Computed values

When Li2CuTaO4 (space group C2/m) is calculated with DFT-r2SCAN, the density is 6.44 g/cm3, the energy relative to the most stable decomposition products is 32 meV per atom and the atomisation energy per atom is 5.62 eV per atom.

We ran Boltzmann equation in PET-MAD (on a structure that the potential relaxed and DFT didn't) on La2HgO4 (space group P-3m1, no. 164) (temperature: 300) and found that its mean phonon thermal conductivity κph at 300 K from the Peierls-Boltzmann equation with a learned interatomic potential is 6.20 W/(m K), its lattice thermal conductivity along the most conductive direction at 300 K from the Boltzmann transport equation with a machine-learned potential is 6.80 W/(m K), its phonon thermal conductivity κph in the direction where it is lowest, from the Boltzmann equation with an ML potential at 300 K is 5.10 W/(m K), its MLIP-based Boltzmann-transport lattice thermal conductivity anisotropy (highest/lowest direction) at 300 K is 1.34, its average lattice thermal conductivity without isotope scattering at 300 K from the Boltzmann transport equation with a machine-learned interatomic potential is 6.20 W/(m K) and its MLIP-BTE average phonon linewidth normalized by frequency at 300 K is 2.7 %.

When YbNiAl (space group P-62m, no. 189) is calculated with DFT-r2SCAN, the formation energy is -0.5 eV per atom.

When ThNF (space group R-3m, no. 166) (temperature: 300) is calculated with DFT-r2SCAN, the four-phonon contribution to the total scattering rate of heat-carrying phonons at 300 K (BTE, r2SCAN) is 4 % and the mean free path above which phonons carry half of the heat at 300 K (Boltzmann transport, r²SCAN) is 37.2 nm.

We ran r2SCAN+rVV10 on KCaI3 (space group Cmcm, no. 63) and found that its electron density-of-states effective mass is 0.80 mₑ, its smallest principal value of the conduction-band effective mass tensor is 0.37 mₑ, its maximum directional electron effective mass is 1.82 mₑ, its energy separation to the next conduction band at the CBM is 0.28 eV, its hole density-of-states effective mass is 1.68 mₑ and its smallest principal effective mass of holes is 1.50 mₑ.

We ran r2SCAN+rVV10 on ZrBeSi (space group P63/mmc) and found that its density is 4.91 g/cm3, its energy relative to the most stable decomposition products is -104 meV per atom, its atomisation energy per atom is 5.69 eV per atom and its N(EF) is 0.14 per eV per atom. As measured, it has a density of 4.95 g/cm³ (filled NiAs type, X-ray diffraction).

We ran r2SCAN+rVV10 on TeO2 (space group P-42_1m, no. 113) and found that its static relative permittivity is 16. When TeO2 (P41212) is measured, the static permittivity is 23.4 (single crystal, 298 K).

We ran DFT-r2SCAN on RbTaO3 (space group R3m) and found that its density is 7.85 g/cm3.

We ran r2SCAN with independent particles and HSE06's gap on LiNbO2 (space group P6_3/mmc, no. 194) and found that its polarization-dependent absorption edge shift is 0.52 eV.

We ran DFT-r2SCAN on KLaSnSe4 (space group P2_1, no. 4) and found that its density is 4.49 g/cm3 and its atomisation energy per atom is 3.98 eV per atom.

We ran r2SCAN+rVV10 on Tl2(BH4)Br (space group R3m) and found that its mean atomic volume is 18 Å3/atom.

We ran r2SCAN+rVV10 on Ca3PbSe4 (space group I4/mmm, no. 139) and found that its electron effective mass m* is 0.21 mₑ.

When LiPdH (space group P-6m2, no. 187) is calculated with DFT-PBEsol, the formation energy is -0.4 eV per atom.

When Sn2(BF4)IF2 (space group P1) is calculated with DFT-HSE06, the theoretical bandgap energy is 3.9 eV.

We ran DFT-r2SCAN on palladinite (PdO) and found that its formation energy is -0.6 eV per atom. Experiment gives PdO (P42/mmc) a formation enthalpy of -27.6 kcal/mol, or -0.598 eV/atom (298 K).

We ran r2SCAN+rVV10 on IrSbTe (space group P2_13, no. 198) and found that its density is 11.06 g/cm3, its energy relative to the most stable decomposition products is -100 meV per atom and its atomisation energy per atom is 4.78 eV per atom. Experimentally, IrSbTe (P213) has a density of 11.2 g/cm³ (pyrite type, 298 K, ordered, X-ray density).

We ran r2SCAN+rVV10 on RbBiCr2O8 (space group C2/m, no. 12) and found that its formation energy is -1.9 eV per atom.

We ran r2SCAN+rVV10 on BeP2O6 (space group I-42m, no. 121) and found that its static relative permittivity is 4.

When BaCl2 (space group P-62m, no. 189) is calculated with DFT-HSE06, the theoretical bandgap energy is 5.8 eV.

When Hg3Br2 (space group C2/m, no. 12) is calculated with r2SCAN+D4, the net magnetization is 0.0 μB/atom.

We ran r2SCAN+rVV10 on AgAlSe2 (space group P-4m2, no. 115) and found that its net magnetization is 0.0 μB/atom.

When LiMg2Ni2Sb2 (space group R3m, no. 160) (pair: Li Mg) is calculated with PET-OMATPES, in a cluster expansion on structures that the potential relaxed and DFT didn't (remark: or higher), the complete disordering temperature (MLIP-based cluster expansion) is 4000 K.

When Zr6RuSb2 (space group P-62m, no. 189) (wavelength: 633, thickness: 10) is calculated with r2SCAN, from the optical spectrum, the intraband plasma frequency is 3.01 eV.

When BaMg2Se3 (space group Cmc2_1, no. 36) is calculated with r2SCAN, of the electrons alone, at long wavelengths, the refractive index is 2.051 and the optical anisotropy Δn is 0.018.

When H2SeO4 (space group P-4, no. 81) is calculated with r2SCAN+rVV10, the formation energy is -0.7 eV per atom. When H2SeO4 (orthorhombic, P212121) is measured, the formation enthalpy is -533 kJ/mol.

We ran DFT-HSE06 on Cs2(NH2)F (space group Cm, no. 8) and found that its theoretical Eg^dir is 4.07 eV.

We ran DFT-PBEsol on NbBi4 (space group P4/mcc, no. 124) and found that its logarithmically averaged phonon energy ħω_log is 7.2 meV, its London penetration depth λL in the clean limit is 70 nm, its ξ_clean is 566 nm and its product λ⟨ω²⟩ of EPC constant and mean square phonon frequency is 58 meV².

We ran DFT-r2SCAN on Cu2SiS3 (space group Imm2, no. 44) and found that its net magnetization is 0.0 μB/atom.

We ran DD-r2SCANH with spin-orbit coupling on LiGe2N3 (space group Cmc2_1, no. 36) and found that its DD-r2SCANH minimum direct gap minus fundamental gap is 0.00 eV.

We ran DFT-r2SCAN on Mg4ScPS4 (space group Cm, no. 8) and found that its electron effective mass m* is 0.30 mₑ.

We ran DFT-r2SCAN on KCu4S3 (space group P4/mmm) (wavelength: 2480, thickness: 10) and found that its minimum ħω_p over polarizations is 1.23 eV, its second-largest principal plasma energy ħω_p as a fraction of the largest is 1, its width of the transparency window above the lowest plasmon is 0.24 eV, its reflectance at 2480 nm is 84 %, its −Re(ε)/Im(ε) at a wavelength of 2480 nm is 1.98 and its lightness L* is 51.

We ran DFT-PBEsol on Ca2Cd5Si (space group P4/mmm, no. 123) and found that its mean atomic volume is 22 Å3/atom.